We ran DFT (r2SCAN) on a Zn atom (bonded to 4 O; 3.77 Å from the defect) at an O vacancy with one H 2.7 Å away (charge -1; as H on metal; the missing O was bonded to 4 Zn; the metals nearest to the vacant site are Zn at 1.6 Å, Zn at 1.7 Å, Zn at 1.7 Å, Zn at 2.8 Å and Zn at 3.1 Å) in amorphous indium-zinc oxide (1:5 In:Zn) (remark: such values missed their lab check; a learned potential made the glass; metals trap two of the electrons, and in HSE06 such forms are almost never as stable as charge +1) and found that its quadrupole coupling C_Q of ⁶⁷Zn is 21.8 MHz and its field-gradient asymmetry η is 0.29.
When an O vacancy with added H and F near the interface of amorphous Al2O3 on β-Ga2O3(-201) (β-Ga2O3, 1.1 Å from interface 1) is calculated with HISS (remark: one site in one model; its depth differs with its charge; not checked against measurements), the binding energy (positive if bound) relative to a free H atom and a free F atom (charge +2 before and after) is 8.68 eV, the binding energy (positive if bound) relative to a free H atom and a free F atom (Fermi level at the VBM of β-Ga2O3) is 8.68 eV, the binding energy (positive if bound) relative to a free H atom and a free F atom (Fermi level at mid-gap of β-Ga2O3) is 8.68 eV and the binding energy (positive if bound) relative to a free H atom and a free F atom (Fermi level at the CBM of β-Ga2O3) is 4.22 eV.
We ran r²SCAN with half a core hole on an O atom (neighbours Ga at 1.84 Å (which has 4 O), Ga at 1.84 Å (4 O), Ga at 1.90 Å (4 O)) in Ga2O3 with an amorphous structure (no defects, quench no. 6, restructured to lower energy, spectral broadening 1 eV, energy calibration based on the experimental peak position of ZnO) (remark: such values missed their lab check; a learned potential made the glass) and found that its onset of the O K-edge absorption (where the cross-section reaches 0.25 Mb) is 533.53 eV, its centroid of the O K-edge absorption (over 528 to 548 eV) is 539.51 eV and its peak energy of the O K-edge absorption (the only peak) is 537.4 eV.
We ran PBE0-D3(BJ)//ωB97X-D3(BJ) on gaseous Pt(CO)2(NMe3) (name: dicarbonyl(trimethylamine)platinum) (remark: not checked against measurements) and found that its vertical ionization energy is 7.93 eV, its adiabatic ionization energy is 7.14 eV, its adiabatic electron affinity (the anion is in loosely held pieces) is 0.67 eV and its anion vertical detachment energy (the anion is in loosely held pieces) is 1.30 eV.
When interstitial Ti at the 90° Shockley partial in Si in Fd-3m (Burgers vector 1/6⟨112⟩, line along ⟨110⟩, glide plane (111), core structure: glide set, with the single-period reconstruction, one defect per 15.4 Å of line) is calculated with HSE06 on r²SCAN geometries (remark: not checked against measurements), the most stable charge state (at the core, Fermi level at mid-gap) is 1 e, the most stable charge state (in the bulk, Fermi level at mid-gap) is 1 e, the transition level above the bulk valence band (+2/+1, at the core) is 0.24 eV, the transition level above the bulk valence band (+1/0, at the core) is 0.80 eV, the transition level above the bulk valence band (+2/+1, in the bulk) is 0.14 eV and the transition level above the bulk valence band (+1/0, in the bulk) is 1.07 eV.
When the Ta_Hf–La_Hf pair in HfZrO4 (hafnium zirconate) in #7 (alloy with ordered site occupancies, energetically preferred defect structure taken separately for each charge) is calculated with hybrid DFT (HSE06) (remark: the spin is unsure; not checked against measurements), the change in formation energy at a hydrostatic volume change of -1.5% (charge -2, Fermi level at the valence band top) is 279 meV, the change in formation energy at a hydrostatic volume change of +1.5% (charge -2, Fermi level at the valence band top) is -275 meV, the change in formation energy at -2% biaxial strain in the (001) plane (charge -2, Fermi level at the valence band top) is 270 meV, the change in formation energy at +2% biaxial strain in the (001) plane (charge -2, Fermi level at the valence band top) is -377 meV, the change in formation energy at -1% strain under uniaxial stress along [100] (charge -2, Fermi level at the valence band top) is 21 meV and the change in formation energy at +1% strain under uniaxial stress along [100] (charge -2, Fermi level at the valence band top) is -34 meV.
When the S_C–Ge_C pair in C (carbon) in #227 (charge -1, spin 1/2, about Cs symmetry, nucleus: C with 3 C at 1.50 Å and 1 S at 1.97 Å, with the most spin) is calculated with hybrid DFT (HSE06), the isotropic ¹³C hyperfine coupling a is 205 MHz, the axial ¹³C hyperfine coupling b (A∥ = a + 2b) is 37.9 MHz, the net spin on the atom (in its Voronoi cell) is 0.327 electrons, the net s spin on the atom (in its PAW sphere) is 0.033 electrons and the net p spin on the atom (in its PAW sphere) is 0.207 electrons.
We ran harmonic transition-state theory on optB88-vdW//rev-vdW-DF2 on the reaction Rh(C2H4)(acac)* → Rh(C2H4)* + acac* on Rh(100) (acac: acetylacetonate) (remark: the same calculation in rev-vdW-DF2 missed its lab check on barriers) and found that its log10 of the forward rate constant in s⁻¹ (200 °C) is 8.3, its log10 of the forward rate constant in s⁻¹ (300 °C) is 9.1, its log10 of the forward rate constant in s⁻¹ (400 °C) is 9.7 and its log10 of the backward rate constant in s⁻¹ (300 °C, per site at unit coverages) is 9.9.
When a Si atom (bonded to N and 3 C) of intact adsorbed SiMe3(NMe2) on hydroxyl-covered wurtzite-type ZnO(0001) bearing 5.6 bridge-bonded OH groups per square nanometer (0.92 nm⁻² coverage) is calculated with HSE06 ΔSCF on r²SCAN+rVV10 geometries (remark: not checked against measurements; the slab has an unscreened polarization field; a bond of the surface opens), the core-level Si 2p3/2 binding-energy shift (relative to Si bonded to N and 3 C in gaseous SiMe3(NMe2)) is -0.96 eV.
When a supported Ag4 cluster on low-cristobalite SiO2(101) covered with OSiMe3 at 2.4 groups/nm² and OH at 2.4 groups/nm² (prior to any reaction with the substrate) is calculated with r²SCAN+rVV10 (remark: this method missed its lab check; may include a change of the surface itself; an atom lies within the surface; the flat form isn't level), the energy of the heaped or upright form less the flat-lying form is 0.01 eV.
When an N atom (in C2H6N; bonded to 2 C, and to Zr of the surface; N-C 1.43 to 1.45 Å, N-surface Zr 2.13 Å) of the adsorbed product of the step Hf(NMe2)3* → Hf(NMe2)2* + NMe2* (earlier: Hf(NMe2)4 dissociates at its bond to NMe2) on pristine (-111) facet of m-ZrO2 (0.75 nm⁻² coverage) is calculated with r²SCAN on r²SCAN+rVV10 geometries (remark: the product may have lower forms), the Bader charge of N (ground state) is -1.28 e, the Bader charge of N (with the core hole, counting its charge) is -1.21 e and the adsorbate's gain of Bader electrons with the core hole (which overstates the charge transfer) is 0.28.
We ran G0W0@ωB97X-D3(BJ)//ωB97X-D3(BJ) on gaseous Sb(NCO)3 (name: tris(isocyanato)antimony) (remark: not checked against measurements) and found that its binding energy of occupied level 8 (counted from the highest, with levels of like energy grouped) is 17.1 eV, its binding energy of occupied level 9 (counted from the highest, with levels of like energy grouped) is 17.7 eV, its binding energy of occupied level 10 (counted from the highest, with levels of like energy grouped) is 18.2 eV, its binding energy of occupied level 11 (counted from the highest, with levels of like energy grouped) is 21.4 eV, its binding energy of occupied level 12 (counted from the highest, with levels of like energy grouped) is 29.1 eV and its binding energy of occupied level 13 (counted from the highest, with levels of like energy grouped) is 34.3 eV.